First-principles data

With r²SCAN, we obtain for double perovskite LiLa2SbO6 a splitting of the top two valence bands of 0.00 eV.